bare Mo(110) slab, surface Mo atom (bonded to H and 10 Mo; level with the adsorbate-free surface's top heavy atom; one of 6 alike) beside reacted GeH4 (split into GeH (on Mo) and 3 × H (on Mo)), surface coverage 0.89 nm⁻² by r²SCAN ΔSCF on r²SCAN+rVV10 geometries (remark: its lab check passed, but had no case like this; other products may be lower) -> core-level Mo 3d5/2 binding energy (from the Fermi level, calibrated to one measured line) 227.73 eV, core-level Mo 3d5/2 binding-energy shift (relative to the substrate's own line) -0.16 eV, initial-state part of the Mo 3d5/2 shift (relative to the substrate's own line) -0.03 eV, final-state (screening) part of the Mo 3d5/2 shift (relative to the substrate's own line) -0.13 eV